BEEF-vdW predicts that Au$_2$AgSn (R3m) has a calculated band gap of 0.00 eV.
SOGGA11 gives CaFe2B2 (I4/mmm) (remark: doubtful: it includes the strain energy of another functional's geometry) a formation energy from the elements of -0.30 eV per atom.
MACE-MPA-0 (machine-learned potential) predicts that Rh$_2$RuAl$_4$ (R3m) (remark: without LO-TO splitting) has a highest optical phonon frequency at Γ of 304 cm^-1.
DFT-r2SCAN gives SrZrO$_3$ (Cmcm) a formation energy from the elements of -3.64 eV per atom. Experiment gives SrZrO3 (Pnma) a formation enthalpy of -1767.3 kJ/mol (298 K).